Simulation summary

Q: What does HSE06 ΔSCF on r²SCAN+rVV10 geometries give for a C atom (bonded to N and 2 C, and to La of the surface) of intact adsorbed aniline on clean h-La2O3(0001) surface (surface concentration Γ = 0.83 nm⁻²) (remark: its lab check passed, but had no case like this; a little less sure, as it converged slowly)?
A: The E_B(C 1s) (adsorbate-free surface E_vac = 0, calibrated to one experimental line) is 291.09 eV.

Q: What does HISS give for a Zn_Al-Va_N pair in wurtzite aluminium nitride (M_tot = 0 μ_B at q = 0, M_tot = 1 μ_B at q = -1)?
A: The configuration coordinate displacement ΔQ for the 0/-1 transition is 1.89 amu^½ Å and the maximum atomic displacement between charge states 0 and -1 is 0.15 angstrom.

Task: estimate the r²SCAN on r²SCAN+rVV10 geometries result for an O atom (in CHO2; bonded to C, and to Zn of the surface) of reacted HCOOH (split into CHO2 (on Zn) and H (on O)) on hydroxylated wurtzite ZnO(10-10) with 3.0 terminal OH, 3.0 bridging OH and 3.0 H2O per nm² (surface concentration Γ = 0.75 nm⁻²) (remark: other products may be lower).
Answer: ground-state Bader charge of O -1.25 e, Bader charge on O in the core-hole state, including the charge of the hole -0.73 e and screening electrons gained by the adsorbate with the core hole (Bader count, which overstates charge transfer) 0.20

Q: What does GGA-PBEsol give for ZB AlN containing 8.33% zinc and 8.33% germanium (cation basis) (zero pressure, one Al40Zn4Ge4N48 SQS) (remark: not checked against measurements)?
A: The cell length a is 4.397 angstrom.

Q: What does GGA-PBEsol give for a B_Ge-Bi_Ge pair in diamond-cubic germanium (at the measured lattice, charge 0, C3v symmetry, local vibrational mode: the 2nd highest of 2)?
A: The harmonic frequency calculated in the 64-atom host supercell with one k-point is 473 cm-1.

Task: estimate the ωB97X-D3(BJ) result for the gas-phase ligand exchange VCl4 + SiH2Cl2 → VHCl3 + SiHCl3.
Answer: entropy of reaction at 298 K and 1 bar 23.7 J/(mol K) and ΔZPE_rxn -4.2 kJ mol⁻¹

Task: estimate the r²SCAN+rVV10 on rev-vdW-DF2 geometries result for an ordered monolayer of the phosphonic acid C12H27O3P (R-PO(OH)2 → RPO3H* + ½ H2, R = dodecyl) on bare (111)-oriented palladium surface (remark: not checked against measurements; r2SCAN+rVV10's magnetism here may be an artefact; a small difference, which magnifies errors; at one density or more, without spin, though the layer may be magnetic).
Answer: reaction energy per additional molecule as coverage goes from 3.81 to 4.36 nm⁻² (negative if favourable) -1.6 eV and reaction energy per additional molecule as coverage goes from 4.36 to 5.09 nm⁻² (negative if favourable) -1.3 eV

Q: What does HSE06-D3(BJ) on r²SCAN+rVV10 geometries give for a parallel bilayer of CdI2-type ZnBr2 on HfSe2 midway between AbC AbC and AbC BcA stacking (sites lettered from the bottom, anions in capitals, strained to a common lattice) (remark: not checked against measurements)?
A: The electrostatic potential step Δφ across the slab (vacuum above minus below) is 59.3 mV.

Task: estimate the LC-ωPBE-D3(BJ)/SMD//B3LYP-D4 result for the aqueous cleavage of the Si-Si bond of SiH(SiH3)2-SiH3 (a cluster model of silicon) by water (1 further explicit water, in pure water, direct path with no adduct) (remark: this method missed its lab check; a structure keeps a stray imaginary mode).
Answer: ΔG(TS) relative to separated reactants (Si–O formation, Si–Si scission, H transfer, 25 °C) 176.8 kJ mol⁻¹

Q: What does r²SCAN+rVV10 give for a surface Al atom (bonded to 3 O, and to Cl of the adsorbate; 0.4 Å above the adsorbate-free surface's top heavy atom) beside the adsorbed product of the step BCl3 → BCl2* + Cl* on bare α-Al2O3(0001) (coverage 0.73 per nm²) (remark: the product may have lower forms)?
A: The minimum bond distance r_min(Al–O) is 1.67 angstrom, the d_max(Al–O) is 1.84 angstrom and the Al–Cl bond length to the adsorbate is 2.40 angstrom.

Task: estimate the r²SCAN+rVV10 result for PtSSe (S-Pt-Se from the bottom) on PtS2 at an upper-layer sliding of 5/12 of the long cell diagonal from AbC CbA stacking (sites lettered from the bottom, anions upper-case, strained to a shared lattice, AbC AcB at 1/3) (remark: not checked against measurements).
Answer: ΔE vs. AbC AcB stacking 14.35 meV per unit cell, interlayer gap Δz between the interfacial atomic planes 2.944 angstrom and electrostatic potential step Δφ across the slab (vacuum above minus below) 772.5 mV

Q: What does HSE06 give for a Si_Ga-Va_Ga pair in zinc-blende gallium monophosphide [F-43m, cubic] (most favourable atomic arrangement for each defect charge) (remark: not checked against measurements)?
A: The ΔE_f (q = -2, E_F = E_VBM) at a hydrostatic volume change ΔV/V_0 = -1.5% is -152 meV, the ΔE_f (q = -2, E_F = E_VBM) at a hydrostatic volume change ΔV/V_0 = +1.5% is 130 meV, the change in defect formation energy at -2% biaxial strain in the (001) plane, most favorable orientation, charge state -2, Fermi level at the VBM is -437 meV, the change in defect formation energy at +2% biaxial strain in the (001) plane, most favorable orientation, charge state -2, Fermi level at the VBM is -139 meV, the ΔE_form (-1% strain, uniaxial stress ∥ [110], q = -2, E_F at VBM, most stable orientation) is -182 meV and the ΔE_form (+1% strain, uniaxial stress ∥ [110], q = -2, E_F at VBM, most stable orientation) is -35 meV.

Task: estimate the r²SCAN+rVV10 result for polar orthorhombic (Pca21) HfO2 with Na on 6.25% of the cation sites and compensating vacancies on 4.69% of the O sites (stress-free, one quasi-random Hf30Na2O61 cell, uniform polarization reversal through the tetragonal structure) (remark: not checked against measurements; the tetragonal structure is distorted).
Answer: energy of the switched state referenced to the as-built state, dopants staying on the same sites 8.4 meV per formula unit and half the switched polarization along c 37.3 μC/cm²

Task: estimate the transition-state theory on RPBE//r²SCAN+rVV10 result for the reaction O-Si(NCO)3* + H2O → O-Si(NCO)2(OH)* + HNCO (co-reactant's ligand exchange; following O-H* + Si(NCO)4 → O-Si(NCO)3* + HNCO; the grafted Si is bonded to one O of the surface) on low-cristobalite SiO2(101) carrying 4.9 single (Q³) SiOH groups per 100 Å² (in-plane supercell area of 1.63 nm²) (remark: r2SCAN+rVV10 missed its lab check on barriers).
Answer: common logarithm of the reaction rate in s⁻¹ per open site under 1 Torr of reactant gas at 100 °C -11.2, common logarithm of the reaction rate in s⁻¹ per open site under 1 Torr of reactant gas at 200 °C -8.8, common logarithm of the reaction rate in s⁻¹ per open site under 1 Torr of reactant gas at 300 °C -7.2, common logarithm of the reaction rate in s⁻¹ per open site under 1 Torr of reactant gas at 400 °C -6.1, log10 of the rate constant (s⁻¹) for reaction from the adsorbed state at 100 °C -4.7 and log10 of the rate constant (s⁻¹) for reaction from the adsorbed state at 200 °C -1.4

Q: What does r²SCAN+rVV10 give for the reaction SiHCl(g) + H* → SiH2Cl* (insertion in a surface bond) at a surface Si atom on H-covered 3C-SiC(001)-2×1 (1.52 nm² cell) (remark: not checked against measurements)?
A: The forward reaction barrier from the adsorbed state is 0.10 eV, the E_TS relative to separated reactants is -0.67 eV and the activation energy of the reverse reaction is 1.58 eV.

Q: What does harmonic transition-state theory on optB88-vdW//rev-vdW-DF2 give for CH3CH2I(ads) → CH2CH2I(ads) + H(ads) on Mo(110) at a (CH3)3CN precoverage of 2.9 nm⁻² (in-plane cell area 1.75 nm²) (remark: the same calculation in rev-vdW-DF2 missed its lab check on clean surfaces' barriers; the barrier may be too high, as the path starts above the reactants' lowest state; the path may rise further; any barrier to entering the layer is left out; only an estimate, as no saddle converged; further bonds break past the saddle)?
A: The base-10 logarithm of the reaction probability per incident gas molecule at 300 °C, if not blocked by the layer is -2.0.

Task: estimate the r²SCAN-D4//ωB97X-D3(BJ) result for the reactant complex of the gas-phase ligand exchange CoCp2 + Al(CH3)3 → Co(CH3)Cp + Al(CH3)2Cp (doublet) (remark: not checked against measurements).
Answer: H − H(separated reactants) at 298 K -43.8 kJ mol⁻¹

Q: What does optB88-vdW//rev-vdW-DF2 give for CH3C(CH)C(CH2)CH3(ads) on RuAl(110) with Al/Ru termination (remark: the same calculation in rev-vdW-DF2 missed its lab check)?
A: The formation energy referenced to gas-phase CH4 and H2 is 4.26 eV.

Q: What does ωB97M-V/SMD//B3LYP-D4 give for NH4⁺-assisted cleavage by F⁻ of the Si–Ge bond in a Si(GeH3)3-GeH3 cluster representing SiGe in water (3 more waters included explicitly, 1 mol dm⁻³ etchant with its components already associated, proceeds associatively) (remark: this method missed its lab check; the change with temperature is unreliable; ωB97M-V's barriers for Ge and SiGe are far above those from measured etch rates)?
A: The free energy of activation ΔG_act (80 °C, max. rise from reactants or any prior minimum) is 131.0 kJ mol⁻¹ and the log10 of the reaction rate per bond in 1/s from the Eyring equation at 80 °C with the preassociated etchant complex at 1 M is -6.5.

Q: What does binary-encounter-Bethe (BEB) theory on G0W0 levels//ωB97X-D3(BJ) give for gaseous FCN (name: cyanogen fluoride) (remark: this method missed its lab check)?
A: The maximum total ionisation cross section by electron impact is 4.20 Å².

Task: estimate the RPBE//rev-vdW-DF2 result for the reaction Mo((CH3)3CN)2(N(CH3)2)2* → Mo((CH3)3CN)2(CH3NCH2)(N(CH3)2)* + H* on Mo/Si-terminated tetragonal MoSi2(110) (remark: the reactant is unbound in this method, so this means little).
Answer: forward barrier E_a,fwd, referenced to the adsorbed reactant 0.38 eV

Task: estimate the optB88-vdW//rev-vdW-DF2 result for the dissociation of adsorbed HCOOH into adsorbed COOH and H on the Ru(0001) surface precovered with 1.9 MeCp ligands per nm² (in-plane cell area 1.59 nm²) (remark: the same calculation in rev-vdW-DF2 missed its lab check on clean surfaces' barriers; the clean surface's cell may differ in width).
Answer: change in transition-state energy from the clean surface, with both energies relative to the gas -0.01 eV

Q: What does RPBE//rev-vdW-DF2 give for SiCl4 on the Si-terminated (112) surface of tetragonal WSi2 bearing 9.6 CO species per nm² (in-plane cell area 1.24 nm²) (remark: the same calculation in rev-vdW-DF2 missed its lab check on clean surfaces; the surface itself rearranges; the layer rearranges into a lower form than its reference; the layer has a lower arrangement that the search missed; the search may have missed a lower arrangement of the layer; may include a further rebuilding of the surface; the layer is metastable)?
A: The E_ads (negative if bound) is 0.19 eV and the coverage-induced change in adsorption energy from the clean surface (positive if weaker) is -0.04 eV.

Task: estimate the RPBE ΔSCF on r²SCAN+rVV10 geometries result for a C atom (bonded to 3 F and C) of intact adsorbed CF3COOH on bare (0001)-oriented cobalt surface (surface concentration Γ = 1.19 nm⁻²) (remark: not checked against measurements).
Answer: E_B(C 1s) + Φ(adsorbate-free surface) − E_B(C 1s, C bonded to 3 F and C in CF3COOH gas) -2.67 eV